compound, space group, functional, result
MnPt3Al2, Imma, DFT (r2SCAN), 3d orbital population per Mn atom (occupied states) 5.5; centre of gravity of the occupied Mn 3d states with respect to the Fermi energy -3.67 eV; 5d orbital population per Pt atom (occupied states) 9.1; centre of gravity of the occupied Pt 5d states with respect to the Fermi energy -4.51 eV; 3p orbital population per Al atom (occupied states) 2.3; centre of gravity of the occupied Al 3p states with respect to the Fermi energy -5.21 eV
CaAl4Se7, Pmn21, r²SCAN+rVV10, 3p orbital population per Al atom (occupied states) 1.7; 4p orbital population per Se atom (occupied states) 4.7; normalized first moment of the occupied Se 4p projected density of states about the VBM -1.90 eV
Sc2Te5O13, P-1, r²SCAN+rVV10, 2p orbital population per O atom (occupied states) 5.0; normalized first moment of the occupied O 2p projected density of states about the VBM -2.84 eV
BeAs2, P21/c, DFT (r2SCAN), 4s orbital population per As atom (occupied states) 1.4; normalized first moment of the occupied As 4s projected density of states about the VBM -10.97 eV; 4p orbital population per As atom (occupied states) 3.3; normalized first moment of the occupied As 4p projected density of states about the VBM -3.20 eV
Na3FeO3, P21/c, r²SCAN+U, 3d orbital population per Fe atom (occupied states) 5.8; normalized first moment of the occupied Fe 3d projected density of states about the VBM -4.67 eV; 2p orbital population per O atom (occupied states) 5.3; normalized first moment of the occupied O 2p projected density of states about the VBM -1.75 eV
TlAuSnTe2, P2/c, r²SCAN+rVV10, 6s orbital population per Tl atom (occupied states) 1.9; centre of gravity of the occupied Tl 6s states with respect to the Fermi energy -5.29 eV; 6p orbital population per Tl atom (occupied states) 1.2; 5d orbital population per Au atom (occupied states) 9.6; centre of gravity of the occupied Au 5d states with respect to the Fermi energy -4.82 eV; 5s orbital population per Sn atom (occupied states) 1.8
ordered W0.75Mo0.25Te2, P-6m2, r²SCAN+rVV10, 5p orbital population per Te atom (occupied states) 4.1; normalized first moment of the occupied Te 5p projected density of states about the VBM -3.25 eV
TiSnSe2, P63/mmc, DFT (r2SCAN), 3d orbital population per Ti atom (occupied states) 2.8; centre of gravity of the occupied Ti 3d states with respect to the Fermi energy -2.36 eV; 5s orbital population per Sn atom (occupied states) 1.8; centre of gravity of the occupied Sn 5s states with respect to the Fermi energy -6.52 eV; 5p orbital population per Sn atom (occupied states) 2.1; 4p orbital population per Se atom (occupied states) 4.5
PdBiSb, F-43m, r²SCAN+rVV10, 5s orbital population per Sb atom (occupied states) 1.8; centre of gravity of the occupied Sb 5s states with respect to the Fermi energy -9.22 eV; 5p orbital population per Sb atom (occupied states) 3.3; centre of gravity of the occupied Sb 5p states with respect to the Fermi energy -3.34 eV
C22H10Cl2F2O4, P21/c, r²SCAN+rVV10, 3p orbital population per Cl atom (occupied states) 5.1; normalized first moment of the occupied Cl 3p projected density of states about the VBM -2.16 eV; 2p orbital population per F atom (occupied states) 5.3; normalized first moment of the occupied F 2p projected density of states about the VBM -5.18 eV
LaNiPdSnSb, P4/nmm, DFT (r2SCAN), 5d orbital population per La atom (occupied states) 2.2; centre of gravity of the occupied La 5d states with respect to the Fermi energy -2.36 eV; 4f orbital population per La atom (occupied states) 0.2; centre of gravity of the occupied La 4f states with respect to the Fermi energy -1.71 eV; 3d orbital population per Ni atom (occupied states) 9.0; centre of gravity of the occupied Ni 3d states with respect to the Fermi energy -1.69 eV
Ag6(TeO6)(O2), R-3, DFT (r2SCAN), 4d orbital population per Ag atom (occupied states) 9.8; normalized first moment of the occupied Ag 4d projected density of states about the VBM -2.96 eV; 5s orbital population per Te atom (occupied states) 0.7; normalized first moment of the occupied Te 5s projected density of states about the VBM -10.69 eV; 5p orbital population per Te atom (occupied states) 1.3; normalized first moment of the occupied Te 5p projected density of states about the VBM -6.60 eV
BiZnF6, R-3, DFT (r2SCAN), 6s orbital population per Bi atom (occupied states) 1.5; centre of gravity of the occupied Bi 6s states with respect to the Fermi energy -8.03 eV; 6p orbital population per Bi atom (occupied states) 0.8; centre of gravity of the occupied Bi 6p states with respect to the Fermi energy -5.15 eV; 3d orbital population per Zn atom (occupied states) 9.9; centre of gravity of the occupied Zn 3d states with respect to the Fermi energy -4.33 eV
Mg2NiRuSb2, Ibam, DFT (r2SCAN), 5p orbital population per Sb atom (occupied states) 4.0; centre of gravity of the occupied Sb 5p states with respect to the Fermi energy -3.78 eV
Sc5AuIn4, P4/mmm, DFT (r2SCAN), 5p orbital population per In atom (occupied states) 2.5; centre of gravity of the occupied In 5p states with respect to the Fermi energy -2.55 eV
NaAuSnTe2, P2/c, r²SCAN+rVV10, 5d orbital population per Au atom (occupied states) 9.6; centre of gravity of the occupied Au 5d states with respect to the Fermi energy -4.85 eV; 5s orbital population per Sn atom (occupied states) 1.8; centre of gravity of the occupied Sn 5s states with respect to the Fermi energy -6.72 eV; 5p orbital population per Sn atom (occupied states) 2.1; 5s orbital population per Te atom (occupied states) 1.8